DFT results

r2SCAN predicts that monoclinic Ag5Zn2Ga4 [C2/m] has a volume of 16.8 Å³/atom.